First-principles data

| formula | symmetry | system | functional | result |
|---|---|---|---|---|
| Mg2Nb2VO8 | C2/c | - | r2SCAN+U | crystal density 4.72 g/cm3; E_compound − E_competing phases 10 meV atom⁻¹ |
| monoclinic Sc4Zn (20-3) | C2/m | - | DFT (PBEsol) | E_vac − E_F 3.63 eV |
| orthorhombic Ta5V | Cmmm | - | DFT (PBEsol) | atomic volume 17.0 Å³/atom |
| Li2ZnF4 | C2/m | - | DFT (r2SCAN) | atomic volume 11.3 Å³/atom |
| Rb2S5 | P212121 | (011) surface | r2SCAN+rVV10 | surface formation energy 0.26 J/m^2 |
| RhTe6Cl3 | R-3c | - | strained cells' levels (r2SCAN, without spin-orbit coupling) | hole deformation potential 3.3 eV |
| MgZn3O4 | Cm | - | Boltzmann equation in r2SCAN | fractional contribution of intermode tunnelling to κ_ph at T = 300 K from the phonon Boltzmann equation in r2SCAN 0.63 %; ratio of maximum to minimum directional lattice thermal conductivity at 300 K from the Boltzmann transport equation with the r2SCAN functional 1.21; lowest principal lattice thermal conductivity at 300 K from the phonon Boltzmann equation with r2SCAN force constants 26.45 W/(m·K); average frequency-normalised phonon linewidth at 300 K (Boltzmann transport, r2SCAN) 0.92 %; directionally averaged lattice contribution to the thermal conductivity at 300 K (DFT, r2SCAN) 28.4 W/(m·K) |
| cubic BaPtGa | P213 | - | DFT (r2SCAN) | net spin moment 0.00 μB/atom |
| orthorhombic BaMgSi | Pnma | - | hybrid DFT (HSE06) | phonon thermal conductivity along a at 300 K from the BTE with HSE06 force constants 2.70 W/(m·K); HSE06 phonon thermal conductivity in the b direction at 300 K from Boltzmann transport theory 3.29 W/(m·K); phonon thermal conductivity along c at 300 K from Boltzmann transport calculations with the HSE06 hybrid functional 1.79 W/(m·K); phonon mean free path at 50% cumulative lattice thermal conductivity at 300 K (BTE, HSE06) 35.6 nm; mean phonon thermal conductivity κ_ph at 300 K for isotopically pure material (Boltzmann transport, HSE06) 2.62 W/(m·K); relative contribution of four-phonon processes to the scattering of heat-carrying modes at 300 K, from the Boltzmann transport equation with HSE06 7.1 % |
| monoclinic Pb2WO5 | P21/c | - | HSE06, with r2SCAN's spin-orbit correction | calculated energy gap of the photodiode's absorbing layer 3.72 eV |
| orthorhombic lithium gallium disulfide | Pna21 | - | DFT (r2SCAN) | net spin moment 0.00 μB/atom |
| Ga6SnTe10 | C2 | - | r2SCAN+rVV10 | atomic volume 31.7 Å³/atom |
| trigonal platinum ditelluride | P-3m1 | - | the Boltzmann equation for a metal (on r2SCAN's electron-phonon coupling, with PBEsol's spin-orbit correction) | electron MFP at 300 K (r²SCAN, incl. SOC correction if any) 7.2 nm; ρ_ph(300 K) from r2SCAN with any SOC correction 38.03 μΩ cm; line resistivity at 8 nm linewidth and 300 K (square cross-section, r2SCAN with any spin-orbit coupling correction) 64.5 μΩ cm; electron mean free time in the Drude model at 300 K 11.2 fs; resistivity anisotropy ρ_max/ρ_min (r2SCAN, with any spin-orbit correction) 1.01; ρ_ph(300 K) along the best-conducting direction (r2SCAN, SOC-corrected where applicable) 37.67 μΩ cm |
| rhombohedral Sc3CrO6 (0001) | R-3 | - | DFT (r2SCAN) | surface formation energy 1.60 J/m^2 |
| orthorhombic Mn2Pd5Cu (010) | Cmmm | - | DFT (r2SCAN) | surface formation energy 1.74 J/m^2 |
| Hf2Zn | I4/mmm | - | the Boltzmann equation for a metal (on r2SCAN's electron-phonon coupling, with PBEsol's spin-orbit correction) | electron MFP at 300 K (r²SCAN, incl. SOC correction if any) 4.4 nm; electron-phonon resistivity ρ_e-ph at T = 300 K 32.19 μΩ cm; line resistivity at 8 nm linewidth and 300 K (square cross-section, r2SCAN with any spin-orbit coupling correction) 37.8 μΩ cm; Drude momentum relaxation time of electrons at 300 K in r2SCAN, with any spin-orbit coupling correction included 8.6 fs; resistivity anisotropy ρ_max/ρ_min (r2SCAN, with any spin-orbit correction) 2.15; ρ_ph(300 K) along the best-conducting direction (r2SCAN, SOC-corrected where applicable) 26.44 μΩ cm |
| Sb2AsS2 | C2/m | - | DFT (r2SCAN) | r2SCAN electronic dielectric constant 14.57 |
| hexagonal BaY6Mg2O12 (10-10) | P-6 | - | DFT (r2SCAN) | surface formation energy 0.97 J/m^2 |
| trigonal ordered MoSe0.5S1.5 (11-20) | P3m1 | - | r2SCAN+rVV10 | surface formation energy 2.04 J/m^2 |
| hexagonal Mn3Fe2Si3 | P63/mcm | - | r2SCAN, quasi-harmonic to first order | average linear CTE at 300 K (r2SCAN) 10.7 ppm/K; linear thermal expansivity α averaged from 300 K to 1000 K using the r2SCAN meta-GGA 11.8 ppm/K; r2SCAN-calculated mean Grüneisen constant at 300 K 1.60; α_V B_T (300 K, r²SCAN) 4.78 MPa/K |
| tetragonal HgBeTe2 | I-42d | temperature: 300 | Boltzmann equation in the hybrid HSE06 | orientationally averaged κ_ph at T = 300 K from the BTE with HSE06 force constants 2.31 W/(m·K); κ_L along the lowest-κ direction at 300 K (HSE06, BTE) 2.17 W/(m·K); anisotropy factor κ_lat(max)/κ_lat(min) at T = 300 K from the BTE with the HSE06 hybrid functional 1.10; avg. phonon linewidth/frequency (300 K, BTE, HSE06) 1.87 % |
| rhombohedral Ni2PdSi4 | R-3m | - | DFT (r2SCAN) | compression modulus 170 GPa |
| rhombohedral TiV2C2 (01-15) | R-3m | - | DFT (r2SCAN) | surface formation energy 2.26 J/m^2 |
| cubic ScZr3N | Pm-3m | - | DFT (PBEsol) | crystal density 6.00 g/cm3; E_compound − E_competing phases 63 meV atom⁻¹; density of states at the Fermi level 0.94 per eV per atom |